compound & symmetry & method & remark & formation energy from the elements [eV per atom] & experiment \\
\hline
MgZr$_8$ & No. 191 & DFT (PBEsol) & - & 0.01 & - \\
Sc4Ag2CuAl & R-3m & DFT (LDA) & doubtful: it includes the strain energy of another functional's geometry & -0.31 & - \\
Y$_4$Al$_3$N$_7$ & No. 160 & PET-OMAD-S (machine-learned potential) & - & -1.45 & - \\
MgLa3O & Pmmm & MS0 & - & -1.19 & - \\
Al$_5$Te$_6$ & No. 12 & DFT (LDA) & - & -0.35 & - \\
Mn2Fe3Ni5 & P4/mmm & DFT (r2SCAN) & doubtful: it relaxed to a cell whose proportions differ from the given one's by over 8% & -0.13 & - \\
Zr$_3$TiIn$_2$C$_2$ & No. 156 & DFT (PBEsol) & - & -0.76 & - \\
C$_4$O$_2$S$_4$ & No. 14 & SCAN & doubtful: it includes the strain energy of another functional's geometry & -0.21 & - \\
Hf$_4$SnSe$_8$Te$_2$ & No. 156 & r²SCAN+rVV10 & - & -1.21 & - \\
CuHgAlSe3 & Cm & hybrid DFT (HSE06) & - & -0.63 & - \\
Rb$_2$MgGeS$_4$ & No. 121 & PET-MAD-S 1.6 (machine-learned potential) & - & -1.24 & - \\
In$_3$Ga$_4$AlAs$_8$ & No. 6 & PET-OMat-S (machine-learned potential) & - & -0.29 & - \\
C$_{12}$H$_{12}$N$_2$S$_2$ & No. 2 & r²SCAN+D3(BJ) & - & -0.06 & - \\
La$_2$FeO$_4$ & No. 139 & MS1 & doubtful: it includes the strain energy of another functional's geometry & -2.80 & - \\
arsenic pentasulfide & No. 12 & HSE06+D3(BJ) & doubtful: it includes the strain energy of another functional's geometry & -0.02 & As2S5 (phase not stated): formation enthalpy = -146 kJ/mol (298 K) \\
manganese disulfide & No. 42 & rev-vdW-DF2 & doubtful: it relaxed to a cell whose proportions differ from the given one's by over 8% & -0.63 & MnS2 (hauerite, Pa-3): formation enthalpy = -223.8 kJ/mol (298 K) \\
Ba2Ir3Pt & Cm & BLYP & doubtful: it includes the strain energy of another functional's geometry & -0.35 & - \\
Ba$_2$Mg$_4$Si$_3$GeO$_{14}$ & No. 6 & DFT (PBEsol) & - & -2.81 & - \\
Ti$_2$WCo$_6$Ni$_3$ & No. 160 & SevenNet-l3i5 (machine-learned potential) & - & -0.28 & - \\
Nb$_3$VCo$_2$Si$_4$ & No. 5 & DFT (PBEsol) & - & -0.70 & - \\
Ca2Ag2ZnNi7 & Pm & optB86b-vdW & doubtful: it includes the strain energy of another functional's geometry & -0.14 & - \\
C54H58Ge2 & P-1 & HSE06+D3(BJ) & doubtful: it includes the strain energy of another functional's geometry & -0.04 & - \\
zinc selenide & No. 225 & rMS-RPBEl & doubtful: it includes the strain energy of another functional's geometry & -0.28 & ZnSe (α, F-43m): formation enthalpy = -170.5 kJ/mol (298.15 K, third-law evaluation, transpiration vapour pressure) \\
Ge$_6$SSe$_2$Te$_3$ & No. 12 & DFT (LDA) & doubtful: it includes the strain energy of another functional's geometry & -0.16 & - \\